| Compound | Symmetry | Functional | Volumetric mass density [g/cm³] | Energy relative to competing phases [meV/atom] | E<sub>coh</sub> [eV atom⁻¹] | Density of states at the Fermi energy [per eV per atom] |
|---|---|---|---|---|---|---|
| TiRh<sub>6</sub>B<sub>4</sub> | P-6m2 | DFT (r2SCAN) | 9.57 | 222 | 5.99 | 0.70 |